DFT results

wurtzite GaN (P6_3mc), Cd_Ga / hybrid DFT (HSE06) / nearest-neighbour Cd–N distance, charge state 0 2.14 Å / displacement of Cd from the lattice site in charge state 0 0.05 Å / nearest-neighbour Cd–N distance, charge state -1 2.15 Å / displacement of Cd from the lattice site in charge state -1 0.03 Å